{"compound": "lone P ad-atom on Ru(101̄0)", "method": "transition-state theory on RPBE with PBEsol's prefactor", "remark": "the same calculation in r2SCAN+rVV10 missed its lab check on barriers; the slab's magnetism may be an artefact", "rate per path of hopping in the second easiest direction (25 °C) [s⁻¹]": 1.1e-05, "rate per path of hopping in the second easiest direction (100 °C) [s⁻¹]": 0.038, "rate per path of hopping in the second easiest direction (250 °C) [s⁻¹]": 420, "rate per path of hopping in the second easiest direction (400 °C) [s⁻¹]": 73000}